First-principles data

compound	space group	system	experiment	method	remark	result
TiRu2Ni	P4/mmm	-	-	r²SCAN+rVV10	-	volume 13.0 Å³/atom
chalcopyrite ZnSiP2	I-42d	-1% uniaxial strain along [110]	unstrained ZnSiP2 (I-42d): electronic permittivity 9.26 (in the basal plane, 300 K, infrared reflectivity), refractive index 3.31 (at 600 nm, in the basal plane, 300 K)	PBEsol	doubtful	mean electronic relative permittivity 10.84; long-wavelength refractive index (mean over directions) 3.293
Ca4Po3Te	Pm-3m, cubic	(001) in-plane biaxial strain of +1.2%	-	PBEsol	doubtful	static dielectric constant 14.1
Cr2InB2	Cmmm, orthorhombic	+4.5% [010] uniaxial strain	-	HSE06	-	density of states within about 0.2 eV of the Fermi level 0.504 states/eV per atom; energy relative to the unstrained cell 12.91 meV/atom; uniaxial stress, positive in tension 7.946 GPa
Ni2InAuSn2	P-4m2, tetragonal	-	-	SevenNet-l3i5 (machine-learned potential)	-	bulk modulus 93 GPa
NiAs-type MgTe	P63/mmc	+0.5% biaxial strain in the (0001) plane	unstrained MgTe (phase not stated): band gap 3.49 eV	TPSSh	-	calculated band gap 1.54 eV
MgZnSe2	P-4m2	-	-	LDA	-	calculated band gap 1.77 eV
ordered Mg1.5Zn0.5SiO4	Cm, monoclinic	+2% [001] uniaxial strain	-	r2SCAN	-	volume 8.8 Å³/atom